Compound; Space group; Case; Theory; Remark; Formation energy [eV]
Mg₂Cd₄ZnSe₇; #160; neutral Mg-site vacancy (V_Mg) (site 2 of 2), 42-atom cell, μ_i = μ_i(pure element); MACE-MPA-0 (machine-learned potential); -; 3.7
YNi₅B₂; #71; neutral Y-site vacancy (V_Y), 32-atom cell, μ_i = μ_i(pure element); MACE-MPA-0 (machine-learned potential); -; 4.6
Pt₃S₂Se₂Te₂; #8; neutral S interstitial (Sᵢ), 36-atom cell, μ_i = μ_i(pure element); r2SCAN+rVV10; doubtful: it includes the strain energy of another functional's geometry; 1.6
HfSnS₃Te; #8; neutral S on the Te site (S_Te) (next to 3 Hf), 24-atom cell, μ_i = μ_i(pure element); r2SCAN+D3(BJ)-ATM; -; -1.3
UPd2Al3; P6/mmm; neutral Pd-on-U antisite, 36-atom cell, from the pure elements; PBEsol+D3(BJ); not the ground state; 0.6
Nb14WMn; P4/mmm; neutral Mn-on-Nb antisite (site 4 of 5), 32-atom cell, from the pure elements; HSE06 hybrid DFT; doubtful: it includes the strain energy of another functional's geometry; 1.9
AgAuS₂; #14; neutral S-site vacancy (V_S) (site 1 of 2), 32-atom cell, μ_i = μ_i(pure element); MACE-MPA-0+D3(BJ) (machine-learned potential); -; 1.5
La₂Pd₃NiGa₂; #156; neutral Ni on the Ga site (Ni_Ga) (next to 3 Ni and 3 Pd), 32-atom cell, μ_i = μ_i(pure element); r2SCAN+rVV10; -; 1.2
AgAlSe₂; #115; neutral Se-site vacancy (V_Se), 32-atom cell, μ_i = μ_i(pure element); r2SCAN+D3(BJ)-ATM; -; 2.6
WSeTe; Pmmn; neutral Se vacancy, 24-atom cell, from the pure elements; HSE06 hybrid DFT; doubtful: it includes the strain energy of another functional's geometry; 3.3
MgAu₆Ag; #187; neutral H at an interstitial site (Hᵢ), 24-atom cell, μ_i = μ_i(pure element); DFT (PBEsol); -; 0.7
In₆NP₂As₃; #1; neutral In-site vacancy (V_In) (site 2 of 6), 24-atom cell, μ_i = μ_i(pure element); r2SCAN meta-GGA; -; 4.0
Bi₂InSe₄Cl; #12; neutral Se-site vacancy (V_Se) (next to 2 Bi and 1 In), 24-atom cell, μ_i = μ_i(pure element); DFT (PBEsol); -; 1.8
Ga₅AlAs₃Sb₃; #6; neutral Al on the Ga site (Al_Ga) (site 5 of 5), 24-atom cell, μ_i = μ_i(pure element); DFT-LDA; doubtful: it includes the strain energy of another functional's geometry; -0.2
TiMo2Se6; P3m1; neutral Se vacancy (site 3 of 6), 36-atom cell, from the pure elements; rVV10; -; 3.0
ZrPd₁₂Bi₃; #123; neutral Kr at an interstitial site (Krᵢ), 32-atom cell, μ_i = μ_i(pure element); r2SCAN+SOC; doubtful: it includes the strain energy of another functional's geometry; 6.0